Calculated properties

[DFT (r2SCAN)] LaAgF4 (P4/mmm): mean electron mass = 0.57 m_e